DFT results

Q: What does ωB97X-D3(BJ) give for gaseous BeMe2⁺ (doublet, cation of: dimethylberyllium)?
A: The Be partial atomic charge (Hirshfeld) is 0.59 e, the least positive Hirshfeld group charge among the methyl ligands is 0.02 e, the q<sub>max</sub> (Hirshfeld, single CH3 ligand) is 0.39 e, the net Hirshfeld spin population at the Be site is 0.16, the lowest Hirshfeld ligand spin population ρ<sub>s</sub>(CH3) is 0.14 and the highest Hirshfeld-integrated spin density on a single methyl ligand is 0.70.

Task: estimate the ωB97X-D3(BJ) result for gaseous BeI (name: beryllium monoiodide).
Answer: Be partial atomic charge (Hirshfeld) 0.16 e, I partial atomic charge (Hirshfeld) -0.16 e, net Hirshfeld spin population at the Be site 0.92 and net Hirshfeld spin population at the I site 0.09

Task: estimate the ωB97X-D3(BJ) result for gaseous BeBr2⁻ (doublet, anion of: beryllium dibromide).
Answer: Be partial atomic charge (Hirshfeld) -0.16 e, partial charge per Br atom (Hirshfeld) -0.42 e, net Hirshfeld spin population at the Be site 0.81 and Hirshfeld spin population on each Br atom 0.10

Q: What does ωB97X-D3(BJ) give for gaseous Be(OH)⁺ (singlet, cation of: hydroxoberyllium)?
A: The Be partial atomic charge (Hirshfeld) is 1.06 e and the charge on the hydroxy group from Hirshfeld population analysis is -0.06 e.